Calculated properties

formula & symmetry & method & remark & magnetic moment [μB/atom] \\
\hline
VCrP & Pnma & r2SCAN+rVV10 & - & 0.00 \\
Zr3GeC2 & P63/mmc & r2SCAN & - & 0.00 \\
BiAlSiO5 & P2_1/c & r2SCAN & - & 0.00 \\
TiIr2Zn & Fm-3m & r2SCAN & - & 0.00 \\
ordered BaGe0.5Si1.5 & Pnma & r2SCAN & - & 0.00 \\
KIrPtSiAs & Imm2 & r2SCAN & - & 0.00 \\
Mo4NiC2 & I4/mmm & r2SCAN & - & 0.00 \\
La5YIr3 & Cm & r2SCAN & - & 0.00 \\
Li3SiTe3 & P-3 & r2SCAN+rVV10 & - & 0.00 \\
Mg6Cr2RhV9O24 & P-1 & r2SCAN+U & - & 0.29 \\
Ca2LaRuO6 & Pc & r2SCAN & - & 0.00 \\
Sc3Zr2B8Bi2 & P-6m2 & r2SCAN & - & 0.00 \\
Tl7Ru8O28 & R-3m & r2SCAN & the magnetic order is undecided & 0.00 \\
Fe9Al2B9 & Cmcm & r2SCAN & - & 0.81 \\
Ba5YO6 & C2/m & r2SCAN+rVV10 & - & 0.00 \\
Ti6C5F & P-3m1 & r2SCAN & - & 0.00 \\
stannite Cu2CdSiTe4 & I-42m & r2SCAN & - & 0.00 \\
Ti6NiCd2 & I4/mmm & r2SCAN & the magnetic order is undecided & 0.00 \\
Zr4Tl2C2N & R-3m & r2SCAN & - & 0.00 \\
Zn3(BO3)2 & P-1 & HSE06 & - & 0.00 \\
La22YThOTe46 & P1 & r2SCAN & - & 0.00 \\
Y2ZnF8 & C2 & r2SCAN & - & 0.00 \\
AlSi4C4N & Pmc2_1 & r2SCAN & - & 0.00 \\
KNa2CuAg2As2 & C2/m & r2SCAN & - & 0.00 \\